First-principles data

compound & space group & system & theory & remark & result \\
\hline
marcasite-type FeSe2 & Pnnm & +1% biaxial strain in the (010) plane & PBEsol+DMFT & - & maximum PM-phase persistent d-shell moment 0.083 μ_B; maximum short-time (τ = 0) d-shell moment 1.518 μ_B \\
KLi2VSe4 & I-42m & - & PBEsol+DMFT & - & maximum PM-phase persistent d-shell moment 0.000 μ_B; maximum short-time (τ = 0) d-shell moment 1.715 μ_B \\
MnO & P6_3mc & - & PBEsol+DMFT & not the ground state & maximum PM-phase persistent d-shell moment 4.826 μ_B; maximum short-time (τ = 0) d-shell moment 4.844 μ_B \\
CoPd3 & Pm-3m & - & PBEsol+DMFT & - & maximum PM-phase persistent d-shell moment 1.908 μ_B; maximum short-time (τ = 0) d-shell moment 1.988 μ_B \\
Y2RhSi2 & P4/mbm & - & PBEsol+DMFT & - & maximum PM-phase persistent d-shell moment 0.045 μ_B; maximum short-time (τ = 0) d-shell moment 1.195 μ_B; effective mass enhancement 1.020 \\
ZrNb2C & Cmmm & - & PBEsol+DMFT & - & maximum PM-phase persistent d-shell moment 0.088 μ_B; maximum short-time (τ = 0) d-shell moment 1.701 μ_B; effective mass enhancement 1.050 \\
NbMoAs2 & Imm2 & - & PBEsol+DMFT & - & maximum PM-phase persistent d-shell moment 0.107 μ_B; maximum short-time (τ = 0) d-shell moment 1.758 μ_B; effective mass enhancement 1.106 \\
Ba2SrRuO6 & I4/m & -1.5% biaxial strain in (001), no Poisson relaxation & PBEsol+DMFT & not the ground state & maximum PM-phase persistent d-shell moment 1.428 μ_B; maximum short-time (τ = 0) d-shell moment 2.087 μ_B; effective mass enhancement 2.327 \\
Cr5Al & P4/mmm & - & PBEsol+DMFT & - & maximum PM-phase persistent d-shell moment 1.097 μ_B; maximum short-time (τ = 0) d-shell moment 2.352 μ_B; effective mass enhancement 1.950 \\
Mg3NbN3 & Cmcm & - & PBEsol+DMFT & - & maximum PM-phase persistent d-shell moment 0.000 μ_B; maximum short-time (τ = 0) d-shell moment 1.525 μ_B \\
CrCoGe & P6_3/mmc & - & PBEsol+DMFT & - & maximum PM-phase persistent d-shell moment 2.921 μ_B; maximum short-time (τ = 0) d-shell moment 3.304 μ_B \\
Nb2NiAl3 & P6_3/mmc & - & PBEsol+DMFT & - & maximum PM-phase persistent d-shell moment 0.084 μ_B; maximum short-time (τ = 0) d-shell moment 1.740 μ_B; effective mass enhancement 1.140 \\
Fe2AgAl3 & P4/mmm & - & PBEsol+DMFT & - & maximum PM-phase persistent d-shell moment 0.427 μ_B; maximum short-time (τ = 0) d-shell moment 1.669 μ_B; effective mass enhancement 1.538 \\
AgCu2AlS4 & I-42m & - & PBEsol+DMFT & - & maximum PM-phase persistent d-shell moment 0.030 μ_B; maximum short-time (τ = 0) d-shell moment 0.451 μ_B; effective mass enhancement 1.014 \\
Fe3Ni3Sb2As & P-6 & - & PBEsol+DMFT & not the ground state & maximum PM-phase persistent d-shell moment 2.096 μ_B; maximum short-time (τ = 0) d-shell moment 2.489 μ_B \\
NbAu4 & I4/m & - & PBEsol+DMFT & - & maximum PM-phase persistent d-shell moment 0.476 μ_B; maximum short-time (τ = 0) d-shell moment 1.843 μ_B; effective mass enhancement 1.240 \\
HfPdGeSi & Pmn2_1 & - & PBEsol+DMFT & - & maximum PM-phase persistent d-shell moment 0.015 μ_B; maximum short-time (τ = 0) d-shell moment 0.801 μ_B; effective mass enhancement 1.007 \\
FePd2Rh & I-4m2 & at a pressure of 4 GPa & PBEsol+DMFT & - & maximum PM-phase persistent d-shell moment 2.834 μ_B; maximum short-time (τ = 0) d-shell moment 2.987 μ_B \\
TaMnRu2 & P4/mmm & - & PBEsol+DMFT & - & maximum PM-phase persistent d-shell moment 3.496 μ_B; maximum short-time (τ = 0) d-shell moment 3.684 μ_B \\
VMoGe4 & C2/m & - & PBEsol+DMFT & - & maximum PM-phase persistent d-shell moment 0.295 μ_B; maximum short-time (τ = 0) d-shell moment 1.886 μ_B; effective mass enhancement 1.231 \\
V3InO6 & R3 & - & PBEsol+DMFT & - & maximum PM-phase persistent d-shell moment 1.940 μ_B; maximum short-time (τ = 0) d-shell moment 2.145 μ_B \\
Ti2CoGa3 & P4/mmm & - & PBEsol+DMFT & - & maximum PM-phase persistent d-shell moment 0.323 μ_B; maximum short-time (τ = 0) d-shell moment 1.639 μ_B; effective mass enhancement 1.468 \\
RuCu4 & R-3m & - & PBEsol+DMFT & - & maximum PM-phase persistent d-shell moment 0.297 μ_B; maximum short-time (τ = 0) d-shell moment 1.552 μ_B; effective mass enhancement 1.223 \\
ZrV2S4Se2 & P-3m1 & - & PBEsol+DMFT & - & maximum PM-phase persistent d-shell moment 0.900 μ_B; maximum short-time (τ = 0) d-shell moment 1.960 μ_B; effective mass enhancement 1.860 \\
CaNbNO2 & P4mm & - & PBEsol+DMFT & - & maximum PM-phase persistent d-shell moment 0.053 μ_B; maximum short-time (τ = 0) d-shell moment 1.452 μ_B \\
VFe3Se4 & P-43m & - & PBEsol+DMFT & - & maximum PM-phase persistent d-shell moment 2.689 μ_B; maximum short-time (τ = 0) d-shell moment 2.843 μ_B \\
ScMo5 & C2/m & at a pressure of 12 GPa & PBEsol+DMFT & - & maximum PM-phase persistent d-shell moment 0.092 μ_B; maximum short-time (τ = 0) d-shell moment 1.754 μ_B; effective mass enhancement 1.079 \\
NiPt5Rh2 & I4/mmm & - & PBEsol+DMFT & - & maximum PM-phase persistent d-shell moment 0.678 μ_B; maximum short-time (τ = 0) d-shell moment 1.280 μ_B; effective mass enhancement 1.483 \\
ordered W0.5Mo0.5Se2 & R3m & - & PBEsol+DMFT & - & maximum PM-phase persistent d-shell moment 0.000 μ_B; maximum short-time (τ = 0) d-shell moment 1.756 μ_B \\
SrCaTi2F10 & C2 & - & PBEsol+DMFT & - & maximum PM-phase persistent d-shell moment 0.983 μ_B; maximum short-time (τ = 0) d-shell moment 1.214 μ_B \\
Ru2Si3 & I4/mmm & at the lattice parameters of Ru2Al3 & PBEsol+DMFT & - & maximum PM-phase persistent d-shell moment 0.228 μ_B; maximum short-time (τ = 0) d-shell moment 1.449 μ_B; effective mass enhancement 1.275 \\
MoRh2Zn & I4/mmm & at the lattice parameters of TaRh2Zn & PBEsol+DMFT & - & maximum PM-phase persistent d-shell moment 0.371 μ_B; maximum short-time (τ = 0) d-shell moment 1.831 μ_B; effective mass enhancement 1.258 \\